First-principles data

compound  space group  measured  theory  shear modulus [GPa]  Young's modulus [GPa]
Sr₃Ag₃In₈  Immm  -  r2SCAN meta-GGA  30  76
TiVIr₂  Cmcm  -  r2SCAN meta-GGA  115  300
SbAsSe3  P21/c  -  r2SCAN+D4  12  30
LaIn₄  Cmmm  -  r2SCAN+rVV10  23  60
Ti₆GaC₄  Cmcm  -  r2SCAN meta-GGA  141  343
NiCuAl  P3m1  -  r2SCAN meta-GGA  49  134
ordered WTe₀.₅S₁.₅  Imm2  -  r2SCAN+rVV10  28  70
NaCo₃O₆  C2/m  -  r2SCAN meta-GGA  43  108
CsMn4S8  R-3m  -  r2SCAN meta-GGA  12  31
NaMgSb  P4/nmm  -  r2SCAN+rVV10  18  46
Ti₃SnO  Pm-3m  -  r2SCAN meta-GGA  75  189
YRuIn₅  P4/mmm  -  r2SCAN meta-GGA  42  108
Ti₂Ta₃Mo₄  P-3m1  -  r2SCAN meta-GGA  56  154
BaNiAl₄  Pmma  -  r2SCAN meta-GGA  43  104
Zr₄MoNi  F-43m  -  r2SCAN meta-GGA  35  95
Cr  Pm-3n  Cr (Im-3m): shear modulus 115.4 GPa, Young's modulus 279 GPa (293 K)  r2SCAN meta-GGA  124  323
La₂ThB₆C₃  R-3m  -  r2SCAN meta-GGA  112  272
SmRhIn  P-62m  -  r2SCAN meta-GGA  33  89
BaCu₄Al₈  I4/mmm  -  r2SCAN+rVV10  67  163
rock-salt ScAs  -  -  DFT (PBEsol)  57  143
MnNi₄Al₃  Im-3m  -  r2SCAN meta-GGA  88  225
CsC₄O₃N₂H₄Br  P2₁/c  -  r2SCAN meta-GGA  7  17
Ga2Te2S  Imm2  -  r2SCAN+rVV10  20  50
ordered Mg₀.₅Cd₀.₅Se  Pna2₁  -  r2SCAN meta-GGA  16  43